- AuAgC4N4 (space group P2/c), Zn substituting for Ag, 1 in 4: r²SCAN a-axis lattice constant 5.897 angstrom, unit cell dimension b 5.345 angstrom, c 12.94 angstrom, average of the 4 shortest interatomic distances from the doping site 1.955 angstrom, lattice volume change on a per-atom basis -1.834 %